Simulation summary

crystal & space group & case & functional & remark & result \\
\hline
corundum (Al₂O₃) & - & Ir on the Al site (Ir(Al)), neutral, averaged over directions & HSE06 (partly with r2SCAN force constants) + T-matrix and Boltzmann transport & the same calculation in r2SCAN missed its lab check & defect concentration for a 10% reduction in lattice thermal conductivity at room temperature 1.5e+19 per cm³; defect concentration for a 50% reduction in lattice thermal conductivity at room temperature 2.6e+20 per cm³ \\
cubic BAs & - & Sb on the B site (Sb(B)), charge +1, 1 unpaired electron, no free-carrier scattering & PBEsol (partly with r2SCAN force constants) + T-matrix and Boltzmann transport & the same calculation in r2SCAN missed its lab check on dopants that give free carriers; leaves out scattering by the defect's spin or reorientation; from a small supercell, whose images affect the defect strongly & defect concentration for a 10% reduction in lattice thermal conductivity at room temperature 5.8e+17 per cm³; defect concentration for a 50% reduction in lattice thermal conductivity at room temperature 6.1e+18 per cm³ \\
MgO & Fm-3m & Sn on Mg's site, charge +2, no free-carrier scattering & PBEsol (partly with r2SCAN force constants) + T-matrix and Boltzmann transport & the same calculation in r2SCAN missed its lab check on dopants that give free carriers; the defect's scattering is probably a little low & defect concentration for a 10% reduction in lattice thermal conductivity at room temperature 2.1e+19 per cm³; defect concentration for a 50% reduction in lattice thermal conductivity at room temperature 3.1e+20 per cm³ \\
2H-AlN & - & Pt on the Al site (Pt(Al)), charge -3, Pt relaxed off the site, no free-carrier scattering, averaged over directions & HSE06 (partly with r2SCAN force constants) + T-matrix and Boltzmann transport & the same calculation in r2SCAN missed its lab check on dopants that give free carriers; the defect's scattering is probably a little low & defect concentration for a 10% reduction in lattice thermal conductivity at room temperature 1.1e+18 per cm³; defect concentration for a 50% reduction in lattice thermal conductivity at room temperature 2.1e+19 per cm³ \\
4H-SiC & - & Na on the Si site (Na(Si)), 4H polytype, quasi-cubic (k) Si site, neutral, 3 unpaired electrons, averaged over directions & r2SCAN + T-matrix and Boltzmann transport & this method missed its lab check; leaves out scattering by the defect's spin or reorientation; the change in the bonds probably reaches beyond the atoms calculated & defect concentration for a 10% reduction in lattice thermal conductivity at room temperature 2.9e+18 per cm³; defect concentration for a 50% reduction in lattice thermal conductivity at room temperature 5.9e+19 per cm³ \\
cubic InP & #216 & Nb on the In site (Nb(In)), charge +2, no free-carrier scattering & r2SCAN + T-matrix and Boltzmann transport & this method missed its lab check on dopants that give free carriers; the defect's scattering is probably a little low & defect concentration for a 10% reduction in lattice thermal conductivity at room temperature 3.8e+18 per cm³; defect concentration for a 50% reduction in lattice thermal conductivity at room temperature 5.1e+19 per cm³ \\
zinc-blende GaAs & #216 & Ru on the Ga site (Ru(Ga)), charge +1, no free-carrier scattering & r2SCAN + T-matrix and Boltzmann transport & this method missed its lab check on dopants that give free carriers; the defect's scattering is probably a little low & defect concentration for a 10% reduction in lattice thermal conductivity at room temperature 5.5e+19 per cm³; defect concentration for a 50% reduction in lattice thermal conductivity at room temperature 8.9e+20 per cm³ \\
zinc-blende InAs & - & Ga on the In site (Ga(In)), neutral & HSE06 (partly with r2SCAN force constants) + T-matrix and Boltzmann transport & the same calculation in r2SCAN missed its lab check & defect concentration for a 10% reduction in lattice thermal conductivity at room temperature 5.2e+19 per cm³; defect concentration for a 50% reduction in lattice thermal conductivity at room temperature 8.9e+20 per cm³ \\
zinc-blende CdTe & #216 & Zn on the Cd site (Zn(Cd)), neutral & PBEsol (partly with r2SCAN force constants) + T-matrix and Boltzmann transport & the same calculation in r2SCAN missed its lab check; a lower structure may have been missed; this charge state may not be the stable one & defect concentration for a 10% reduction in lattice thermal conductivity at room temperature 1.2e+20 per cm³ \\
ZnInGaO₄ & #160 & N on the O site (N(O)), ordered model, (3 Ga + 1 Zn)-coordinated O site, neutral, 1 unpaired electron, averaged over directions & PBEsol (partly with r2SCAN force constants) + T-matrix and Boltzmann transport & the same calculation in r2SCAN missed its lab check; leaves out scattering by the defect's spin or reorientation; the real, disordered material conducts heat much less well & defect concentration for a 10% reduction in lattice thermal conductivity at room temperature 3.5e+20 per cm³ \\
zinc-blende BP & F-43m & O on P's site, charge -1, O relaxed off the site, no free-carrier scattering & r2SCAN + T-matrix and Boltzmann transport & this method missed its lab check on dopants that give free carriers & defect concentration for a 10% reduction in lattice thermal conductivity at room temperature 2.2e+18 per cm³; defect concentration for a 50% reduction in lattice thermal conductivity at room temperature 3.5e+19 per cm³ \\
c-Si & - & O on a lattice site (O(Si)), charge -1, 1 unpaired electron, O relaxed off the site, like an interstitial beside a vacancy, no free-carrier scattering & HSE06 (partly with r2SCAN force constants) + T-matrix and Boltzmann transport & the same calculation in r2SCAN missed its lab check on dopants that give free carriers; leaves out scattering by the defect's spin or reorientation; from a small supercell, whose images affect the defect strongly & defect concentration for a 10% reduction in lattice thermal conductivity at room temperature 2.7e+18 per cm³; defect concentration for a 50% reduction in lattice thermal conductivity at room temperature 4.9e+19 per cm³ \\
BN & F-43m & C on N's site, charge -1, no free-carrier scattering & HSE06 (partly with r2SCAN force constants) + T-matrix and Boltzmann transport & the same calculation in r2SCAN missed its lab check on dopants that give free carriers; the defect's scattering is probably a little low & defect concentration for a 10% reduction in lattice thermal conductivity at room temperature 6.7e+20 per cm³ \\
zinc-blende Ge₀.₅Si₀.₅ & #216 & Au on the Si site (Au(Si)), ordered model, charge -1, no free-carrier scattering & r2SCAN + T-matrix and Boltzmann transport & this method missed its lab check on dopants that give free carriers; rough, as its electronic state depends on the k-points; the real, disordered material conducts heat much less well; sensitive to a small gap between the defect's levels & defect concentration for a 10% reduction in lattice thermal conductivity at room temperature 3.6e+17 per cm³; defect concentration for a 50% reduction in lattice thermal conductivity at room temperature 1.1e+19 per cm³ \\
beta-Ga2O3 & C2/m & Na on Ga's site, octahedral Ga site, charge -2, no free-carrier scattering, averaged over directions & r2SCAN + T-matrix and Boltzmann transport & this method missed its lab check on dopants that give free carriers; the defect's scattering is probably a little low & defect concentration for a 10% reduction in lattice thermal conductivity at room temperature 7.9e+19 per cm³ \\
rutile SnO₂ & - & Fe interstitial (Feᵢ), charge +3, 5 unpaired electrons, no free-carrier scattering, averaged over directions & PBEsol (partly with r2SCAN force constants) + T-matrix and Boltzmann transport & the same calculation in r2SCAN missed its lab check on dopants that give free carriers; the defect's scattering is probably a little low; leaves out scattering by the defect's spin or reorientation; rough, as an atom is too loosely held to be harmonic & defect concentration for a 10% reduction in lattice thermal conductivity at room temperature 1.1e+19 per cm³; defect concentration for a 50% reduction in lattice thermal conductivity at room temperature 1.5e+20 per cm³ \\
C & #227 & Zn on a lattice site (Zn(C)), charge +1, 3 unpaired electrons, no free-carrier scattering & HSE06 (partly with r2SCAN force constants) + T-matrix and Boltzmann transport & the same calculation in r2SCAN missed its lab check on dopants that give free carriers; leaves out scattering by the defect's spin or reorientation; from a small supercell, whose images affect the defect strongly & defect concentration for a 10% reduction in lattice thermal conductivity at room temperature 1.6e+18 per cm³; defect concentration for a 50% reduction in lattice thermal conductivity at room temperature 2.3e+19 per cm³ \\
wurtzite ZnO & - & Mg on the Zn site (Mg(Zn)), neutral, averaged over directions & PBEsol (partly with r2SCAN force constants) + T-matrix and Boltzmann transport & the same calculation in r2SCAN missed its lab check & defect concentration for a 10% reduction in lattice thermal conductivity at room temperature 1.1e+20 per cm³ \\
monoclinic HfO2 & P21/c & interstitial Ni, charge +2, no free-carrier scattering, averaged over directions & HSE06 (partly with r2SCAN force constants) + T-matrix and Boltzmann transport & the same calculation in r2SCAN missed its lab check on dopants that give free carriers; the defect's scattering is probably a little low; the host's anharmonic force constants fit less well than usual & defect concentration for a 10% reduction in lattice thermal conductivity at room temperature 7e+19 per cm³ \\
zinc-blende AlAs & #216 & Fe interstitial (Feᵢ), neutral, 2 unpaired electrons & r2SCAN + T-matrix and Boltzmann transport & this method missed its lab check; leaves out scattering by the defect's spin or reorientation & defect concentration for a 10% reduction in lattice thermal conductivity at room temperature 7.6e+18 per cm³; defect concentration for a 50% reduction in lattice thermal conductivity at room temperature 1e+20 per cm³ \\
β-Si₃N₄ & #176 & V_N, 6h N site, charge +1, no free-carrier scattering, averaged over directions & PBEsol (partly with r2SCAN force constants) + T-matrix and Boltzmann transport & the same calculation in r2SCAN missed its lab check on dopants that give free carriers; the defect's scattering is probably a little low; this method makes the pure crystal's conductivity far too high; a defect's relative effect may be much too large; a lower structure may have been missed; this charge state may not be the stable one & defect concentration for a 10% reduction in lattice thermal conductivity at room temperature 4.5e+18 per cm³; defect concentration for a 50% reduction in lattice thermal conductivity at room temperature 6.7e+19 per cm³ \\
zinc-blende GaP & F-43m & Si on Ga's site, charge +1, no free-carrier scattering & PBEsol (partly with r2SCAN force constants) + T-matrix and Boltzmann transport & the same calculation in r2SCAN missed its lab check on dopants that give free carriers; the defect's scattering is probably a little low & defect concentration for a 10% reduction in lattice thermal conductivity at room temperature 2e+19 per cm³; defect concentration for a 50% reduction in lattice thermal conductivity at room temperature 2.7e+20 per cm³ \\
baddeleyite (ZrO₂) & - & B on the Zr site (B(Zr)), charge -1, B relaxed off the site, like an interstitial beside a vacancy, no free-carrier scattering, averaged over directions & PBEsol (partly with r2SCAN force constants) + T-matrix and Boltzmann transport & the same calculation in r2SCAN missed its lab check on dopants that give free carriers; the defect's scattering is probably a little low; the host's anharmonic force constants fit less well than usual & defect concentration for a 10% reduction in lattice thermal conductivity at room temperature 3.5e+19 per cm³; defect concentration for a 50% reduction in lattice thermal conductivity at room temperature 5.1e+20 per cm³ \\
cubic In₂O₃ & - & Cl on the O site (Cl(O)), charge +1, no free-carrier scattering & HSE06 (partly with r2SCAN force constants) + T-matrix and Boltzmann transport & the same calculation in r2SCAN missed its lab check on dopants that give free carriers; the defect's scattering is probably a little low & defect concentration for a 10% reduction in lattice thermal conductivity at room temperature 1.1e+20 per cm³ \\